DFT results

Crystal, Space group, Theory, Formation energy [eV per atom]
ordered Hg0.25Cd0.75Se, Pmn21, r2SCAN+rVV10, -0.60